Calculated properties

According to SCAN+rVV10, ordered PdGe0.5Si0.5 (#225) has a ΔH_f of -0.25 eV/atom.
At the TPSS level, double perovskite Ba2O6SbSc shows a ΔH_f of -2.80 eV/atom.
At the PET-OMAD-S (machine-learned potential) level, N7Sc6Y (#139) shows a ΔH_f of -2.04 eV/atom.
At the DFT-PBEsol level, ordered Cd0.2Mg0.8Se0.8Te0.2 (#44) shows a ΔH_f of -1.02 eV/atom.